| compound | space group | theory | result |
|---|---|---|---|
| Pt6AuGa | P4/mmm | r2SCAN meta-GGA | interband ε2 (3 eV) 13; interband ε2 (5 eV) 5.9 |
| intermetallic Y3Mg3Pd2Cu | P-62m, hexagonal | r2SCAN meta-GGA | interband ε2 (3 eV) 8.9; interband ε2 (5 eV) 4.6 |
| SnSbTe3 | P21/m | r2SCAN+rVV10 | interband ε2 (0.5 eV) 26; interband ε2 (0.75 eV) 19; interband ε2 (1 eV) 6.8; interband ε2 (1.25 eV) 10; interband ε2 (1.5 eV) 19; interband ε2 (2 eV) 27 |
| intermetallic La3Zn4In7 | C2/m, monoclinic | r2SCAN meta-GGA | interband ε2 (3 eV) 15; interband ε2 (5 eV) 6.7 |
| intermetallic WMo2Ru5 | Fmm2, orthorhombic | r2SCAN meta-GGA | interband ε2 (0.5 eV) 123; interband ε2 (0.75 eV) 81; interband ε2 (1 eV) 63; interband ε2 (1.25 eV) 56; interband ε2 (1.5 eV) 42; interband ε2 (2 eV) 40 |
| CuAu7 | Fm-3m | r2SCAN meta-GGA | interband ε2 (0.5 eV) 16; interband ε2 (0.75 eV) 4.5; interband ε2 (1 eV) 1.9; interband ε2 (1.25 eV) 0.88; interband ε2 (1.5 eV) 0.49; interband ε2 (2 eV) 2.7 |
| intermetallic Mg3CuGa12 | P4/mmm, tetragonal | r2SCAN meta-GGA | interband ε2 (0.5 eV) 142; interband ε2 (0.75 eV) 161; interband ε2 (1 eV) 115; interband ε2 (1.25 eV) 69; interband ε2 (1.5 eV) 39; interband ε2 (2 eV) 17 |
| La3PdAg2 | Cmmm | r2SCAN meta-GGA | interband ε2 (0.5 eV) 64; interband ε2 (0.75 eV) 35; interband ε2 (1 eV) 22; interband ε2 (1.25 eV) 17; interband ε2 (1.5 eV) 13; interband ε2 (2 eV) 12 |
| intermetallic Ti4Mo3Cu | Pmmm, orthorhombic | r2SCAN meta-GGA | interband ε2 (0.5 eV) 116; interband ε2 (0.75 eV) 78; interband ε2 (1 eV) 56; interband ε2 (1.25 eV) 32; interband ε2 (1.5 eV) 24; interband ε2 (2 eV) 24 |
| LaPd2Al4Si (lanthanum palladium aluminum silicide) | P4/nmm, tetragonal | r2SCAN meta-GGA | interband ε2 (3 eV) 13; interband ε2 (5 eV) 7.7 |
| Mg3Pt4Sn | I4/mmm | r2SCAN meta-GGA | interband ε2 (0.5 eV) 76; interband ε2 (0.75 eV) 36; interband ε2 (1 eV) 23; interband ε2 (1.25 eV) 17; interband ε2 (1.5 eV) 15; interband ε2 (2 eV) 14 |
| Sr2Co4GaSi3 (strontium cobalt gallium silicide) | P4mm, tetragonal | r2SCAN meta-GGA | interband ε2 (0.5 eV) 30; interband ε2 (0.75 eV) 25; interband ε2 (1 eV) 24; interband ε2 (1.25 eV) 23; interband ε2 (1.5 eV) 17; interband ε2 (2 eV) 11 |